First-principles data

In2Ga5AlP8 (space group P3m1), neutral P vacancy (site 3 of 8), 48-atom cell, from the pure elements by DFT-PBEsol → formation energy 1.7 eV
Hf3Ti2Se9Te (space group P3m1), neutral Ti vacancy (next to 6 Se), 45-atom cell, from the pure elements by SG4 (remark: doubtful: it includes the strain energy of another functional's geometry) → formation energy 4.5 eV
hexagonal Ca3N (space group P63/mcm, #193), neutral N vacancy, 24-atom supercell, Ca-rich conditions by DFT-r2SCAN → formation energy 0.1 eV
tetragonal CrRh6Ga (space group P4/mmm, #123), neutral antisite Ga on the Rh sublattice (next to 4 Ga and 8 Rh), 32-atom supercell, referenced to the pure elements by DFT-PBEsol → formation energy -0.7 eV
AsS2, neutral S vacancy (next to 2 As) in a sheet, 30-atom supercell, S-rich conditions by vdW-DF2 (remark: doubtful: it includes the strain energy of another functional's geometry) → formation energy 0.6 eV
orthorhombic CoPt2Ni (space group Pmm2, #25), neutral Pt vacancy (next to 4 Co, 2 Ni and 6 Pt), 32-atom supercell, referenced to the pure elements by DFT-PBEsol → formation energy 1.9 eV
Fe2CoNi3 (space group Cmmm), neutral C interstitial, 36-atom cell, from the pure elements by DFT-PBEsol → formation energy 0.6 eV
trigonal Pd2CuAl3 (space group P-3m1, #164), neutral antisite Pd on the Cu sublattice, 36-atom supercell, referenced to the pure elements by DFT-r2SCAN (remark: doubtful: it includes the strain energy of another functional's geometry) → formation energy -1.3 eV
cubic ZrMoZn4 (space group F-43m, #216), neutral antisite Zn on the Zr sublattice, 24-atom supercell, referenced to the pure elements by SevenNet-l3i5 (machine-learned potential) → formation energy 1.7 eV
orthorhombic TiNbWRu (space group Pmmm, #47), neutral Ru vacancy, 32-atom supercell, referenced to the pure elements by DFT-HSE06 (remark: doubtful: it includes the strain energy of another functional's geometry) → formation energy 4.2 eV
tetragonal VTaO4 (space group I41md, #109), neutral O vacancy (next to 2 Ta and 1 V), 36-atom supercell, referenced to the pure elements by DFT-HSE06 (remark: doubtful: it includes the strain energy of another functional's geometry) → formation energy 6.6 eV
tetragonal Y2Rh5P2 (space group P4/mmm, #123), neutral Rh vacancy (14-fold site), 36-atom supercell, referenced to the pure elements by PET-OMat-S (machine-learned potential) → formation energy 1.2 eV